ωB97X-D3(BJ) gives gaseous SiCl2BrI⁻ (doublet, anion of: bromodichloroiodosilane) a Hirshfeld spin population on the Br atom of 0.20 and a Hirshfeld spin population on the I atom of 0.31. B2GP-PLYP-D3(BJ)//ωB97X-D3(BJ) gives the gas-phase dissociative ionization e⁻ + EtCpH → EtCp + H⁺ + 2 e⁻ (parent molecule: 1-ethylcyclopentadiene) (remark: this method's mean absolute error is over its lab check's limit) a thermochemical threshold energy at 0 K of 16.94 eV. PBE0-D3(BJ)//ωB97X-D3(BJ) predicts that gaseous RuHCl3 (remark: a ground state's spin is unsure) has an energy of the triplet relative to the singlet of -4.0 kJ/mol. transition-state theory on r2SCAN+rVV10 predicts that the reaction H* + H* → H2(g) (recombinative desorption) at two neighbouring rebonded atoms at a step's foot (Ge-H and Ge-H) on stepped Si(001)-(2×1) with rebonded SB steps, Cl-terminated except at the reaction site (4.73 nm² surface cell) (remark: this method missed its lab check on barriers; a state with two lone dangling bonds may have a lower, spin-polarized form) has a log10 of the rate constant of crossing the barrier in s⁻¹ (400 °C) of 2.0, a log10 of the rate constant of crossing the barrier in s⁻¹ (600 °C) of 4.8, a log10 of the rate constant of crossing the barrier in s⁻¹ (800 °C) of 6.6 and a log10 of the rate constant of crossing the barrier in s⁻¹ (1000 °C) of 7.9.